[RPBE//r²SCAN+rVV10] initially bare Si0.5Ge0.5(100), with buckled dimers (p(2×2)), after adsorbing 6.5 H per nm², removal of one surface atom as SiH4(g), 1.23 nm² cell (remark: not checked against measurements; an upper bound; one random arrangement of the alloy): removal energy at the easiest site found, with any ligands taken from the surface = 2.73 eV
[rev-vdW-DF2//r²SCAN+rVV10] initially bare Al(100), after adsorbing 9.4 S per nm², removal of one surface atom as Al(g), 1.27 nm² cell (remark: not checked against measurements; a rebuilt layer, which a real surface needn't reach; an upper bound): removal energy at the easiest site found, with any ligands taken from the surface = 3.34 eV
[rev-vdW-DF2//r²SCAN+rVV10] GaN(0001), with NH2 on three in four of the top Ga atoms and NH3 on the rest, after replacing 5.7 NH2 per nm² by Br, removal of one surface atom as GaBr3(g), 1.05 nm² cell (remark: not checked against measurements; a rebuilt layer, which a real surface needn't reach; an upper bound; the polar slab has an unscreened field): removal energy at the easiest site found, with any ligands taken from the surface = 4.10 eV
[RPBE//r²SCAN+rVV10] HCl-exposed β-Si3N4(0001) with 6.0 OH/nm² and 6.0 NH/nm², after 4.0 HCl/nm² had adsorbed, removal of one surface atom as NH3(g), 1.50 nm² supercell (remark: not checked against measurements; a rebuilt layer, which a real surface needn't reach; an upper bound; the starting surface has a lower form): removal energy at the easiest site found, with any ligands taken from the surface = 1.25 eV
[rev-vdW-DF2//r²SCAN+rVV10] Ge(100)-(2×1) + 1 H per dimer atom + 0.8 O/nm², removal of one surface atom as Ge(g), 1.28 nm² supercell (remark: not checked against measurements; an upper bound): removal energy at the easiest site found, with any ligands taken from the surface = 4.71 eV
[rev-vdW-DF2//r²SCAN+rVV10] NH2/H-terminated AlN(10-10) (NH2 on every top Al, H on every top N) with 8.6 HCl nm⁻² adsorbed, removal of one surface atom as NH3(g), 0.93 nm² supercell (remark: not checked against measurements; a rebuilt layer, which a real surface needn't reach; an upper bound): removal energy at the easiest site found, with any ligands taken from the surface = 1.24 eV
[RPBE//r²SCAN+rVV10] initially bare TiN(100), after adsorbing 11.2 S per nm², removal of one surface atom as Ti(g), 0.71 nm² cell (remark: not checked against measurements; a rebuilt layer, which a real surface needn't reach; an upper bound): removal energy at the easiest site found, with any ligands taken from the surface = 9.40 eV
[HSE06//r²SCAN+rVV10] HF/α-Al2O3(1-102) adsorption system (4.1 molecules nm⁻², initially clean surface), removal of one surface atom as H2O(g), 1.22 nm² supercell (remark: not checked against measurements; an upper bound): removal energy at the easiest site found, with any ligands taken from the surface = 2.28 eV
[HSE06//r²SCAN+rVV10] GaAs(110) + 8.9 Br/nm² (adsorbed on the bare surface), removal of one surface atom as AsBr3(g), 1.35 nm² supercell (remark: not checked against measurements; a rebuilt layer, which a real surface needn't reach; an upper bound): removal energy at the easiest site found, with any ligands taken from the surface = 3.09 eV
[RPBE//r²SCAN+rVV10] rhodium (111) surface, bare before adsorption, with 12.1 × 10¹⁴ Br atoms/cm² adsorbed, removal of one surface atom as RhBr2(g), 0.75 nm² supercell (remark: not checked against measurements; a rebuilt layer, which a real surface needn't reach; an upper bound; r2SCAN+rVV10's magnetism here may be an artefact): removal energy at the easiest site found, with any ligands taken from the surface = 1.86 eV
[RPBE//r²SCAN+rVV10] ruthenium (10-10) surface, bare before adsorption, with 17.4 × 10¹⁴ Br atoms/cm² adsorbed, removal of one surface atom as RuBr3(g), 0.92 nm² supercell (remark: not checked against measurements; a lower structure may exist; a rebuilt layer, which a real surface needn't reach; an upper bound; its electronic state is in doubt): removal energy at the easiest site found, with any ligands taken from the surface = 0.32 eV
[RPBE//r²SCAN+rVV10] niobium (110) surface, bare before adsorption, with 26.1 × 10¹⁴ H atoms/cm² adsorbed, removal of one surface atom as Nb(g), 0.92 nm² supercell (remark: not checked against measurements; an upper bound): removal energy at the easiest site found, with any ligands taken from the surface = 7.96 eV
[RPBE//r²SCAN+rVV10] I adsorbed on clean Si(111)-2×2 (adatom and rest-atom structure), 1.3 atoms/nm², removal of one surface atom as SiI2(g), 1.53 nm² supercell (remark: not checked against measurements; a rebuilt layer, which a real surface needn't reach; an upper bound): removal energy at the easiest site found, with any ligands taken from the surface = 4.07 eV
[HSE06//r²SCAN+rVV10] diamond(111), with one H on each top C atom, after replacing 4.6 H per nm² by Cl, removal of one surface atom as CCl2(g), 0.88 nm² supercell (remark: not checked against measurements; an upper bound): removal energy at the easiest site found, with any ligands taken from the surface = 10.04 eV
[HSE06//r²SCAN+rVV10] initially bare rutile GeO2(110) surface at HCl coverage of 2.8 nm⁻², removal of one surface atom as H2O(g), 1.07 nm² supercell (remark: not checked against measurements; an upper bound; sensitive to the slab's thickness): removal energy at the easiest site found, with any ligands taken from the surface = 3.03 eV
[RPBE//r²SCAN+rVV10] initially bare Mo(100), after adsorbing 1.3 Br per nm², removal of one surface atom as Mo(g), 0.79 nm² cell (remark: not checked against measurements; a rebuilt layer, which a real surface needn't reach; an upper bound; r2SCAN+rVV10's magnetism here may be an artefact): removal energy at the easiest site found, with any ligands taken from the surface = 5.97 eV
[rev-vdW-DF2//r²SCAN+rVV10] 4H-SiC(000-1), with one H on each top C atom, after adsorbing 2.0 O per nm², removal of one surface atom as SiO(g), 0.98 nm² cell (remark: not checked against measurements; a rebuilt layer, which a real surface needn't reach; an upper bound; on the hexagonally stacked one of this polytype's two terraces): removal energy at the easiest site found, with any ligands taken from the surface = 4.27 eV
[RPBE//r²SCAN+rVV10] initially bare W(110), after adsorbing 7.1 Br per nm², removal of one surface atom as WBr4(g), 0.85 nm² cell (remark: not checked against measurements; an upper bound): removal energy at the easiest site found, with any ligands taken from the surface = 6.68 eV
[r²SCAN+rVV10] iridium (100) surface, bare before adsorption, with 10.2 × 10¹⁴ O atoms/cm² adsorbed, removal of one surface atom as Ir(g), 1.18 nm² supercell (remark: not checked against measurements; a rebuilt layer, which a real surface needn't reach; an upper bound): removal energy at the easiest site found, with any ligands taken from the surface = 8.81 eV
[HSE06//r²SCAN+rVV10] initially bare InP(110), after adsorbing 10.9 Br per nm², removal of one surface atom as PBr3(g), 1.47 nm² cell (remark: not checked against measurements; a rebuilt layer, which a real surface needn't reach; an upper bound): removal energy at the easiest site found, with any ligands taken from the surface = 2.82 eV
[r²SCAN+rVV10] rearranged form of bare C54-TiSi2(001), after adsorbing 7.7 I per nm², removal of one surface atom as TiI4(g), 1.57 nm² cell (remark: not checked against measurements; a rebuilt layer, which a real surface needn't reach; an upper bound): removal energy at the easiest site found, with any ligands taken from the surface = 1.37 eV
[r²SCAN+rVV10] gold (100) surface, bare before adsorption, with 8.9 × 10¹⁴ H atoms/cm² adsorbed, removal of one surface atom as AuH(g), 1.34 nm² supercell (remark: not checked against measurements; an upper bound): removal energy at the easiest site found, with any ligands taken from the surface = 2.95 eV
[rev-vdW-DF2//r²SCAN+rVV10] NiAl(110) + 17.3 F/nm² (adsorbed on the bare surface), removal of one surface atom as NiF2(g), 0.92 nm² supercell (remark: not checked against measurements; a rebuilt layer, which a real surface needn't reach; an upper bound): removal energy at the easiest site found, with any ligands taken from the surface = 7.39 eV